Computed values

* adsorbed BH₃ on Ru(0001) bearing 1.3 preadsorbed 1,1,1,5,5,5-hexafluoroacetylacetonate (hfac) groups per nm², 1.59 nm² cell, hfac: hexafluoroacetylacetonate: rev-vdW-DF2 shortest bond from adsorbate B to surface Ru 2.15 Å, shortest bond from adsorbate H to surface Ru 1.85 Å, B-H bond length within the adsorbate 1.31 Å